Within r²SCAN+rVV10, Bi2PtO6 [P21/c] is found to have a cell volume per atom of 13 Å3/atom.
Within DFT-r2SCAN, Bi4O5S [Pbcn] is found to have a cell volume per atom of 19 Å3/atom.